monoclinic hafnium oxide (P2₁/c), In_Hf-Nb_Hf associate, charge +1, spin 1/2, about C1 symmetry, nucleus: O with 3 Hf at 2.04 to 2.19 Å, 2.71 Å from the atom with the most spin / r²SCAN on HSE06 geometries / Voronoi spin population of the atom: 0.077 electrons